DFT results

FeSi₂O₆ in C2 / r2SCAN+U / site magnetic moment (max.): 3.31 μB / saturation magnetisation μ_0M_s: 0.38 T / energy advantage of parallel spin alignment over the best alternative arrangement: 4 meV per magnetic atom
ScNbSe₄ in P3 / r2SCAN+rVV10 (remark: the magnetic order is undecided) / site magnetic moment (max.): 0.55 μB / saturation magnetisation μ_0M_s: 0.07 T / absolute spin polarisation at the Fermi level: 52 %
YWO₄ in P2₁/m / r2SCAN+U / site magnetic moment (max.): 0.34 μB / saturation magnetisation μ_0M_s: 0.00 T / energy advantage of parallel spin alignment over the best alternative arrangement: -39 meV per magnetic atom
AgCuPdO₂ in P2 / r²SCAN / site magnetic moment (max.): 0.55 μB / saturation magnetisation μ_0M_s: 0.00 T / absolute spin polarisation at the Fermi level: 0.00 %
Sr₃Ti₂TcO₉ in C2/m / r2SCAN+U / site magnetic moment (max.): 1.55 μB / saturation magnetisation μ_0M_s: 0.00 T / energy advantage of parallel spin alignment over the best alternative arrangement: -75 meV per magnetic atom
YAgTa₂Te₆ in P1̄ / r2SCAN+rVV10 / site magnetic moment (max.): 0.35 μB / saturation magnetisation μ_0M_s: 0.00 T / absolute spin polarisation at the Fermi level: 0.00 %
RbLiFe₂O₄ in P1 / r2SCAN+U / site magnetic moment (max.): 3.70 μB / saturation magnetisation μ_0M_s: 0.00 T / energy advantage of parallel spin alignment over the best alternative arrangement: -291 meV per magnetic atom
Mg₄TaN₄ in C2/m / r²SCAN (remark: the magnetic order is undecided) / site magnetic moment (max.): 0.14 μB / saturation magnetisation μ_0M_s: 0.03 T / absolute spin polarisation at the Fermi level: 20 % / energy advantage of parallel spin alignment over the best alternative arrangement: 3 meV per magnetic atom
Co₆Ni₄Pd₃Cu₁₁ in P2/m / r²SCAN (remark: the magnetic order is undecided) / site magnetic moment (max.): 2.02 μB / saturation magnetisation μ_0M_s: 0.58 T / absolute spin polarisation at the Fermi level: 51 % / energy advantage of parallel spin alignment over the best alternative arrangement: -1 meV per magnetic atom
V₂FeIr in Fm3̄m / r²SCAN / site magnetic moment (max.): 2.56 μB / saturation magnetisation μ_0M_s: 0.22 T / absolute spin polarisation at the Fermi level: 20 % / energy advantage of parallel spin alignment over the best alternative arrangement: 7 meV per magnetic atom
Ag5Fe3F14 in R-3m / r²SCAN (remark: the magnetic order is undecided) / site magnetic moment (max.): 3.94 μB / saturation magnetisation μ_0M_s: 0.00 T / energy advantage of parallel spin alignment over the best alternative arrangement: -74.8 meV per magnetic atom; vs experimental value: Ag5Fe3F14 (phase not stated): saturation moment per atom = 0.226 μB (powder, extrapolated to 0 K)
BaMnCu₂Ge in P4/nmm / r²SCAN / site magnetic moment (max.): 3.98 μB / saturation magnetisation μ_0M_s: 0.00 T / absolute spin polarisation at the Fermi level: 0.00 % / energy advantage of parallel spin alignment over the best alternative arrangement: -168 meV per magnetic atom